Simulation summary

Crystal & Space group & Case & Theory & Remark & Result & lab value \\
\hline
ilmenite nickel titanium trioxide & - & - & LDA & not the ground state & largest spin moment on one atom 1.466 μB & ordered moment 2.25 μB (ilmenite, for Ni) \\
TiCo2Sn & P4/mmm & (110) surface, 8.7 Å film & r2SCAN & doubtful & largest spin moment on one atom 1.134 μB & - \\
CoNi$_{3}$Cu$_{4}$(11$\bar{2}$0) & R3m, #160 & film thickness 3.7 Å & r2SCAN & - & largest spin moment on one atom 2.083 μB & - \\
Ba$_{5}$Co$_{5}$O$_{14}$ & P$\bar{3}$m1, #164 & - & PBEsol & - & largest spin moment on one atom 2.578 μB & - \\
1T-chromium ditelluride & - & - & HSE06 & - & largest spin moment on one atom 3.198 μB & - \\
Ti2MnTe6 & C2/m & sheet, 1 layer & HISS & - & largest spin moment on one atom 4.132 μB & - \\
1T-Li$_{2}$NiO$_{2}$(0001) & - & film thickness 14.8 Å & LDA+U+SOC & - & largest spin moment on one atom 1.678 μB; largest orbital moment on one atom, in size 0.216 μB & - \\
A-type gadolinium sesquioxide(11$\bar{2}$0) & - & film thickness 5.6 Å & HSE06 & - & largest spin moment on one atom 6.928 μB & - \\
Ga$_{12}$Al$_{2}$CN$_{13}$ & C2, #5 & - & PBEsol & doubtful & largest spin moment on one atom 0.157 μB & - \\
PbPoMnO$_{6}$ & P312, #149 & - & PBEsol+U & - & largest spin moment on one atom 2.972 μB & - \\
Gd$_{2}$SCl$_{4}$ & C2/c, #15 & - & PBEsol & - & largest spin moment on one atom 6.929 μB & - \\
MgNi4O8 & R-3m & - & PBEsol & - & largest spin moment on one atom 1.462 μB & - \\
Cs$_{4}$RuO$_{4}$ & - & slab cut parallel to the (010) plane, roughly 13 angstroms thick, using the ordered phase's crystallographic axes & PBEsol & - & largest spin moment on one atom 1.077 μB & - \\
UO$_{2}$Br & Cmcm, #63 & free-standing 2D crystal, 1-layer & HSE06+D3(BJ) & - & largest spin moment on one atom 0.867 μB & - \\
manganese disulphide & - & free-standing 2D crystal & PBEsol & doubtful: the moment doesn't fit the electron count, so bands are partly filled on this k-mesh & largest spin moment on one atom 2.616 μB & - \\
LiGdO$_{2}$(001) & Pnma, #62 & film thickness 7.9 Å & PBEsol & - & largest spin moment on one atom 6.779 μB & - \\